Calculated properties

When AcAgOTe (P4/nmm, #129) is calculated with PBEsol (remark: doubtful), the εs is 18.
When scheelite-type CaMoO4 (I41/a) (+1% uniaxial strain along [001]) is calculated with r2SCAN, the εs is 11. Experimentally, unstrained CaMoO4 (I41/a) has a static permittivity of 10.79.